Computed values

Formula & Case & Method & Remark & W 4f7/2 binding energy (referenced to the Fermi level, calibrated to one measured line) [eV] & E_B(W 4f7/2) − E_B(substrate W 4f7/2) [eV] \\
\hline
clean W(110) surface & surface W atom (bonded to 10 W, and to 2 C and Pt of the adsorbate; 0.1 Å above the adsorbate-free surface's top heavy atom) beside intact adsorbed Pt(MeCp)Me3, adsorption density 0.88 nm⁻² & PBEsol ΔSCF on r2SCAN+rVV10 geometries & its lab check passed, but had no case like this; partly dissociated, with a bond stretched by over 18%; at best metastable, as a reacted form is lower & 31.62 & 0.23 \\